{"compound": "Sb2Se5", "space_group": "Fdd2", "method": "HSE03", "computed lowest direct band-gap energy E_dir [eV]": 1.838}
{"compound": "LaLuAl2O6", "space_group": "I-42m", "system": "+3% biaxial strain in the (001) plane", "method": "PBEsol0", "computed lowest direct band-gap energy E_dir [eV]": 6.295}
{"compound": "Si3Ge2Sn", "space_group": "P3m1", "method": "WC", "remark": "doubtful: the gap is so narrow that the bands may be crossed or inverted", "computed lowest direct band-gap energy E_dir [eV]": 0.166}
{"compound": "NaPO3", "space_group": "R-3c", "method": "B3LYP", "computed lowest direct band-gap energy E_dir [eV]": 3.758}
{"compound": "ZnCdGa4Se8", "space_group": "C2", "system": "on the lattice of ZnCdAl4Se8", "method": "PBEsol+D3(BJ)", "computed lowest direct band-gap energy E_dir [eV]": 1.383}
{"compound": "InP", "experiment": "band gap 1.35 eV (cubic (-43m))", "method": "GW (G0W0 from PBE)", "computed lowest direct band-gap energy E_dir [eV]": 1.024}
{"compound": "Cd3F2Br2Cl2", "space_group": "Fmmm", "method": "HSE06@PBE", "computed lowest direct band-gap energy E_dir [eV]": 3.335}
{"compound": "ordered W0.5Mo0.5S2", "space_group": "P-6m2", "system": "+1.8% shear strain between [1-100] and [0001]", "experiment": "unstrained W0.5Mo0.5S2 (alloy, P63/mmc): smallest direct gap 1.86 eV (300 K, A exciton transition energy, exciton binding not added)", "method": "B3LYP", "computed lowest direct band-gap energy E_dir [eV]": 2.554}